First-principles data

LAK on r2SCAN geometries run on InGaZnO4 (amorphous, low density, 4.75 g/cm³), O atom (bonded to 2 In and 2 Zn; 2.76 Å from the defect) at an O vacancy (charge 0; the missing O was bonded to 3 In; nearest metals In at 1.7 Å, In at 1.9 Å, In at 2.0 Å, Zn at 3.1 Å and Zn at 3.4 Å) (remark: such values missed their lab check; a learned potential made the glass) finished: ¹⁷O C_Q = -1.70 MHz